Computed values

[HSE] InSe (indium(II) selenide), 2D slab: electron affinity (EA) = 4.2 eV
[WC] Ga4TeSe2S, sheet (remark: doubtful): electron affinity (EA) = 3.9 eV
[WC] GeBiSbTe4, 2D slab, isotropic in-plane strain of -1% (remark: doubtful): electron affinity (EA) = 4.1 eV
[rev-vdW-DF2] SnGeSb4Te8, sheet, +2% uniaxial strain along a shortest lattice vector: electron affinity (EA) = 4.4 eV
[LDA] InS (indium(II) sulfide), 2D slab: electron affinity (EA) = 4.8 eV
[GGA-PBEsol] Ge2S3Se, sheet (remark: doubtful): electron affinity (EA) = 5.7 eV
[AM05] Re2Mo2WS10, 2D slab, isotropic in-plane strain of +3.6%: electron affinity (EA) = 4.5 eV
[GGA-PBE] Zr2TiS3Se3, sheet: electron affinity (EA) = 5.3 eV
[GGA-PBE] TiS2, sheet: electron affinity (EA) = 5.7 eV
[HSE06@PBE] ordered WS0.5Se1.5, 2D slab, uniaxial ΔL/L_0 = +2% along the in-plane direction orthogonal to a shortest lattice vector (remark: doubtful): electron affinity (EA) = 3.3 eV
[GGA-PBE] Pt3Se4S2, sheet: electron affinity (EA) = 4.4 eV
[GGA-PBEsol] WMoO6, sheet, -0.8% biaxial strain in its plane (remark: doubtful): electron affinity (EA) = 8.7 eV
[WC] GeS, sheet: electron affinity (EA) = 3.3 eV
[GGA-PBE] MoSSe, 2D slab, ε = +3.6% along the shortest lattice translation, zero transverse strain (remark: doubtful): electron affinity (EA) = 4.0 eV
[GGA-PBEsol] ZrHfSeS3O2, 2D slab, isotropic in-plane strain of +2% (remark: doubtful): electron affinity (EA) = 4.2 eV
[WC] Hf3S4Se2, 2D slab, isotropic in-plane strain of +1.5% (remark: doubtful): electron affinity (EA) = 4.9 eV
[LAK] ZrMo2O8 (zirconium(IV) molybdate), 2D slab, isotropic in-plane strain of +1%: electron affinity (EA) = 5.4 eV
[LAK] GeSe (germanium(II) selenide), 2D slab, uniaxial ΔL/L_0 = -0.8% along the in-plane direction orthogonal to a shortest lattice vector (remark: doubtful): electron affinity (EA) = 3.6 eV
[r²SCAN] Cu2WS4, sheet, +4% biaxial strain in its plane: electron affinity (EA) = 4.3 eV
[GGA-PBEsol] ordered MoTe1.5S0.5, 2D slab (remark: doubtful): electron affinity (EA) = 3.6 eV
[GGA-PBE] GeSb2SeTe3, 2D slab, uniaxial ΔL/L_0 = +3.6% along the in-plane direction orthogonal to a shortest lattice vector (remark: doubtful): electron affinity (EA) = 5.5 eV
[GGA-PBEsol] WMoS4, sheet, +1.6% uniaxial strain along a shortest lattice vector: electron affinity (EA) = 4.1 eV
[GGA-PBE] WSe2 (tungsten(IV) selenide), 2D slab: electron affinity (EA) = 3.5 eV
[r²SCAN] Sb2SeTe2, sheet, +1.2% biaxial strain in its plane: electron affinity (EA) = 4.5 eV